Compound	Symmetry	System	Functional	Computed gap between filled and empty levels [eV]
In6P2As3Sb	C2	Se substituting for P (site 1 of 2), 1 in 6	PBEsol+D3(BJ)	0.000
tetragonal Cu2CdGeSe4	-	-	hybrid DFT (HSE06)	0.900